compound	space group	system	theory	remark	ΔH_f [eV atom⁻¹]	expt.
trigonal SnSSe	P3m1, trigonal	ordered, space group P3m1, 10% unlike pairs	r2SCAN+D3(BJ)	-	-0.50	-
HfTi3Si4	P21/m	P21/m order with 30% unlike pairs	LDA	-	-0.86	-
orthorhombic BaSrHf2O6	Imm2, orthorhombic	-	MS2	doubtful: it includes the strain energy of another functional's geometry	-3.54	-
trigonal TiNb2CN2	P3m1, trigonal	-	PET-OMAD-S (machine-learned potential)	-	-1.22	-
hexagonal TaWMoP3	P-6, hexagonal	-	LDA	-	-0.79	-
orthorhombic calcium plumbate (Ca2PbO4)	Pbam, orthorhombic	-	MACE-MPA-0 (machine-learned potential)	-	-2.30	-
orthorhombic copper disulfide (CuS2)	Pnnm, orthorhombic	-	PBE+D3(BJ)	-	-0.24	-
rhombohedral HfSn3O8	R-3m, rhombohedral	-	MACE-MPA-0 (machine-learned potential)	-	-2.04	-
trigonal Mg4GeSiO8	P3m1, trigonal	-	TPSS	doubtful: it includes the strain energy of another functional's geometry	-2.61	-
tetragonal ordered PtCd0.5Zn0.5	P4/mmm, tetragonal	-	PBEsol	-	-0.46	-
Cs2BiPb3	R-3m	-	r2SCAN+rVV10	doubtful: it includes the strain energy of another functional's geometry	-0.30	-
Cd2HgCl6	Immm	-	LDA	-	-0.96	-
Pb2ZrTiO6	Pmm2	-	rev-vdW-DF2	doubtful: it includes the strain energy of another functional's geometry	-2.62	-
hexagonal boron nitride	-	-	r2SCAN	doubtful: it includes the strain energy of another functional's geometry	-1.37	formation enthalpy -254 kJ/mol (hexagonal (graphite-like))
hexagonal MgB	P63/mmc, hexagonal	-	r2SCAN+rVV10	-	0.25	-
monoclinic InGaAl8As10	Cm, monoclinic	-	PET-OMat-S (machine-learned potential)	-	-0.43	-